r2SCAN predicts that the (110) facet of TiIr [#65] has an E_vac − E_F of 4.4 eV.
r2SCAN predicts that the (102) facet of Lu₃Ni₂Ga₄ [#62] (NSP calculation) has an E_vac − E_F of 3.6 eV.
r2SCAN predicts that the (10-14) facet of ScInTe₂ [#166] has an E_vac − E_F of 3.6 eV.
r2SCAN predicts that the (21-31) facet of LaIr₃Ga₂ [#191] has an E_vac − E_F of 4.2 eV.
r2SCAN gives the (010) surface of CuPtSbS2 [Cmc21] an E_vac − E_F of 4.9 eV.
r2SCAN predicts that the (10-10) surface of Cu5Al [P-62m] has an E_vac − E_F of 4.4 eV.
r2SCAN predicts that the (100) surface of Lu4Ni2PbGe4 [C2/m] (no spin) has an E_vac − E_F of 4.2 eV.
PBEsol gives the (112) facet of Nb₅V₂ [#139] an E_vac − E_F of 4.2 eV.
r2SCAN gives the (213) facet of V₃Mn₂Ru [#123] an E_vac − E_F of 4.0 eV.
r2SCAN+rVV10 predicts that the (013) facet of Sc₃InS [#62] has an E_vac − E_F of 4.2 eV.
r2SCAN predicts that the (211) facet of Nb₃As [#223] has an E_vac − E_F of 3.7 eV.
r2SCAN predicts that the (211) surface of B2 ZrPd [Pm-3m] has an E_vac − E_F of 3.5 eV.